{"formula": "amorphous phase of InGaZnO4 (3 K/ps quench)", "case": "Zn atom (bonded to 4 O; 2.91 Å from the defect) at an O vacancy holding one H (charge +1; as H on metal; the missing O was bonded to 1 Ga and 3 Zn; nearest metals Ga at 1.8 Å, Zn at 1.9 Å, Zn at 2.9 Å, Zn at 3.1 Å and Ga at 3.3 Å)", "xc": "HSE06 on r2SCAN geometries", "remark": "such values missed their lab check; a learned potential made the glass; includes a lasting rearrangement of the glass; the sign means little, as η is near 1", "quadrupole coupling C_Q of ⁶⁷Zn [MHz]": -24.2}